According to SevenNet-0 (machine-learned potential), NaBaAgPbSe4 in I-4 has a lowest zone-center optical phonon frequency (negative if imaginary) of 42.79 cm-1.

According to DFT-LDA, 1T-TaTe2 in P-3m1 has a lowest zone-center optical phonon frequency (negative if imaginary) of 116.2 cm-1.